Calculated properties

We ran PBEsol on HSE06 geometries on Si on N's site next to Ti on Si's site in β-Si3N4 (space group P63/m) (charge 0, spin 1/2, on the N site with 3 Si at a mean 1.73 Å, about Cs symmetry, nucleus: N with 3 Si at 1.75 to 1.85 Å and 1 Ti at 2.35 Å, 2.35 Å from the atom with the most spin) and found that its isotropic ¹⁴N hyperfine coupling a is -2.76 MHz, its axial ¹⁴N hyperfine coupling b (A∥ = a + 2b) is -0.30 MHz, its quadrupole coupling eQVzz/h of ¹⁴N is -1.06 MHz and its net spin on the atom (in its Voronoi cell) is 0.011 electrons. We ran r2SCAN on HSE06 geometries on Os on the Al site in wurtzite AlN (charge +2, spin 1/2, about Cs symmetry, nucleus: N with 1 Os at 1.88 Å and 3 Al at 1.95 to 1.98 Å, 1.88 Å from the atom with the most spin, mean of 2 alike) (remark: in a test radical the isotropic part was over 25% off the all-electron value) and found that its isotropic ¹⁴N hyperfine coupling a is 3.96 MHz and its axial ¹⁴N hyperfine coupling b (A∥ = a + 2b) is 4.96 MHz. When Ni on the B site in c-BN (charge +1, spin 1, about Cs symmetry, nucleus: N with 3 B at 1.53 to 1.55 Å and 1 Ni at 1.77 Å, 1.77 Å from the atom with the most spin) is calculated with r2SCAN on HSE06 geometries (remark: in a test radical the isotropic part was over 25% off the all-electron value), the isotropic ¹⁴N hyperfine coupling a is 11.0 MHz and the axial ¹⁴N hyperfine coupling b (A∥ = a + 2b) is 7.32 MHz. We ran r2SCAN on HSE06 geometries on the complex formed by Be on the Ga site and a N monovacancy in hexagonal GaN (charge +1, spin 1/2, about C3v symmetry, nucleus: N with 1 Be at 1.71 Å and 3 Ga at 1.94 to 1.97 Å, 3.3 Å from the atom with the most spin, mean of 3 alike) (remark: this charge is never the stable one; in a test radical the isotropic part was over 25% off the all-electron value) and found that its isotropic ¹⁴N hyperfine coupling a is 1.67 MHz and its axial ¹⁴N hyperfine coupling b (A∥ = a + 2b) is 0.43 MHz. When Al on Si's site next to N on O's site in ZrSiO4 (space group I41/amd) (charge +3, spin 1/2, about C1 symmetry, nucleus: N with 1 O at 1.16 Å, part of the defect and with the most spin) is calculated with DD-PBE0 on HSE06 geometries, the isotropic ¹⁴N hyperfine coupling a is 20.4 MHz, the axial ¹⁴N hyperfine coupling b (A∥ = a + 2b) is 42.2 MHz, the quadrupole coupling eQVzz/h of ¹⁴N is 7.44 MHz and the net spin on the atom (in its Voronoi cell) is 0.707 electrons. We ran HSE06 on the complex formed by N on the O site and Na on the Mg site in rock salt MgO (charge +1, spin 1/2, about Cs symmetry, nucleus: N with 1 O at 1.46 Å, 4 Mg at 1.96 to 2.38 Å and 1 Na at 2.70 Å, part of the defect and with the most spin) (remark: this charge is never the stable one) and found that its isotropic ¹⁴N hyperfine coupling a is 21.9 MHz, its axial ¹⁴N hyperfine coupling b (A∥ = a + 2b) is 38.5 MHz, its quadrupole coupling eQVzz/h of ¹⁴N is -9.10 MHz, its field-gradient asymmetry η is 0.47, its net spin on the atom (in its Voronoi cell) is 0.738 electrons and its net s spin on the atom (in its PAW sphere) is 0.018 electrons. When the complex formed by N on the C site and Si on the C site in 4H-SiC (4H polytype, charge 0, spin 1/2, on the hexagonal site of C and the quasi-cubic site of C, about Cs symmetry, nucleus: N with 4 Si at 1.88 to 1.91 Å, part of the defect, 1.91 Å from the atom with the most spin) is calculated with PBEsol on HSE06 geometries (remark: this charge is never the stable one), the isotropic ¹⁴N hyperfine coupling a is 78.0 MHz, the axial ¹⁴N hyperfine coupling b (A∥ = a + 2b) is 0.63 MHz, the quadrupole coupling eQVzz/h of ¹⁴N is -0.82 MHz and the net spin on the atom (in its Voronoi cell) is 0.053 electrons. When N on O's site next to interstitial H in θ-Al2O3 (space group C2/m) (charge +1, spin 1/2, on the O site with 3 Al at a mean 1.79 Å, about C1 symmetry, nucleus: N with 3 Al at 1.82 to 1.91 Å, part of the defect and with the most spin) is calculated with HSE06 (remark: this charge is never the stable one), the isotropic ¹⁴N hyperfine coupling a is 24.4 MHz, the axial ¹⁴N hyperfine coupling b (A∥ = a + 2b) is 39.9 MHz, the quadrupole coupling eQVzz/h of ¹⁴N is 5.56 MHz, the field-gradient asymmetry η is 0.13, the net spin on the atom (in its Voronoi cell) is 0.853 electrons and the net s spin on the atom (in its PAW sphere) is 0.020 electrons. We ran HSE06 on N on As's site next to Se on As's site in zinc-blende GaAs (space group F-43m) (charge 0, spin 1/2, about Cs symmetry, nucleus: N with 4 Ga at 2.04 to 2.07 Å, part of the defect, 2.04 Å from the atom with the most spin) (remark: this charge is never the stable one; the cell is far too small for this state) and found that its isotropic ¹⁴N hyperfine coupling a is 154 MHz, its axial ¹⁴N hyperfine coupling b (A∥ = a + 2b) is 0.43 MHz, its quadrupole coupling eQVzz/h of ¹⁴N is -0.14 MHz, its field-gradient asymmetry η is 0.72, its net spin on the atom (in its Voronoi cell) is 0.065 electrons and its net s spin on the atom (in its PAW sphere) is 0.046 electrons. When the complex formed by N on the O site and N on the O site in m-ZrO2 (charge +2, spin 1, on the O site with 3 Zr at a mean 2.09 Å and the O site with 3 Zr at a mean 2.09 Å, about C1 symmetry, nucleus: N with 1 N at 1.26 Å and 3 Zr at 2.29 to 2.38 Å, part of the defect, 1.26 Å from the atom with the most spin) is calculated with PBEsol on HSE06 geometries (remark: the ground state is unsure), the isotropic ¹⁴N hyperfine coupling a is 5.42 MHz, the axial ¹⁴N hyperfine coupling b (A∥ = a + 2b) is -8.54 MHz, the quadrupole coupling eQVzz/h of ¹⁴N is -1.14 MHz and the net spin on the atom (in its Voronoi cell) is 0.683 electrons. When the complex formed by Nb on the Hf site and a N interstitial in monoclinic HfO2 (charge -1, spin 1/2, about C1 symmetry, nucleus: N with 1 O at 1.43 Å, 1 Nb at 2.10 Å and 2 Hf at 2.12 to 2.18 Å, part of the defect, 2.1 Å from the atom with the most spin) is calculated with PBEsol on HSE06 geometries (remark: this charge is never the stable one), the isotropic ¹⁴N hyperfine coupling a is -2.68 MHz, the axial ¹⁴N hyperfine coupling b (A∥ = a + 2b) is 1.25 MHz, the quadrupole coupling eQVzz/h of ¹⁴N is 6.84 MHz and the net spin on the atom (in its Voronoi cell) is 0.029 electrons. We ran HSE06 on the complex formed by N on the O site and Y on the Ge site in α-quartz GeO2 (space group P3121) (charge 0, spin 1, about C1 symmetry, nucleus: N with 1 Ge at 1.87 Å and 1 Y at 2.56 Å, part of the defect and with the most spin) and found that its isotropic ¹⁴N hyperfine coupling a is 16.8 MHz, its axial ¹⁴N hyperfine coupling b (A∥ = a + 2b) is -22.2 MHz, its quadrupole coupling eQVzz/h of ¹⁴N is -3.75 MHz, its field-gradient asymmetry η is 0.04, its net spin on the atom (in its Voronoi cell) is 1.871 electrons and its net s spin on the atom (in its PAW sphere) is 0.037 electrons. We ran HSE06 on the complex formed by N on the O site and an O monovacancy in hexagonal La2O3 (space group P-3m1) (charge 0, spin 1/2, on the O site with 6 La at a mean 2.73 Å and the O site with 4 La at a mean 2.39 Å, about Cs symmetry, nucleus: N with 4 La at 2.33 to 2.41 Å, part of the defect, 4.62 Å from the atom with the most spin) and found that its isotropic ¹⁴N hyperfine coupling a is 0.86 MHz, its axial ¹⁴N hyperfine coupling b (A∥ = a + 2b) is 0.33 MHz, its quadrupole coupling eQVzz/h of ¹⁴N is 0.83 MHz, its field-gradient asymmetry η is 0.30, its net spin on the atom (in its Voronoi cell) is 0.026 electrons and its net p spin on the atom (in its PAW sphere) is 0.001 electrons.